TiTaMo₄ intermetallic (Cmmm), (010) facet, 14.3 Å thick film by DFT-r2SCAN -> work function Φ 3.92 eV
LaYRhCu, (110) film, about 10 Å thick, with Pr for the outermost La by DFT-PBEsol -> nearest-neighbor distance averaged over all atoms 2.757 Å, thickness excluding van der Waals radii 7.827 Å, dNN between a substituted site and the rest of the film 2.784 Å
AgBiSnS4 (Imma), Ga substituting for Sn, 1 in 4 by SCAN+rVV10 (remark: doubtful: it includes the strain energy of another functional's geometry) -> substitution energy E_sub 0.23 eV
CoCu2 (P-6m2), (11-20) surface, 3.7 Å film by DFT-PBEsol -> surface energy γ 2.20 J m⁻²